Calculated properties

RhF2 adsorbed on Al/Rh-terminated RhAl(110) precovered with 3.0 Cl per nm², 1.01 nm² cell by rev-vdW-DF2 → shortest bond from adsorbate Rh to surface Rh 2.64 Å, shortest bond from adsorbate Rh to surface Al 2.81 Å, shortest bond from adsorbate F to surface Al 1.80 Å, longest Rh-F bond length within the adsorbate 2.05 Å